DFT (r2SCAN) gives vacant O site in amorphous InGaZnO4 (simulation cell of 168 atoms, sample ID 4) (remark: a learned potential made the glass; not checked against measurements) a minimax barrier for long-range diffusion starting at the lowest-energy site, charge state +2 of 1.48 eV.
HSE06 (partly with r²SCAN force constants) + T-matrix and Boltzmann transport predicts that interstitial B in zinc-blende GaAs (space group F-43m) (charge +1, no free-carrier scattering) (remark: the same calculation in r2SCAN missed its lab check on dopants that give free carriers; the defect's scattering is probably a little low; from a small supercell, whose images affect the defect strongly) has a k_L (300 K, defect conc. 1e17 cm⁻³) of 46.1 W m⁻¹ K⁻¹, a κ_ph (T = 300 K, n_def = 1 × 10¹⁸ cm⁻³) of 45.3 W m⁻¹ K⁻¹, a phononic thermal conductivity at 300 K with 1 × 10¹⁹ defects per cubic centimetre of 39.8 W m⁻¹ K⁻¹, a 300 K lattice thermal conductivity at a defect density of 1E20 cm-3 of 23.7 W m⁻¹ K⁻¹ and a k_L (300 K, defect conc. 1e21 cm⁻³) of 10.1 W m⁻¹ K⁻¹.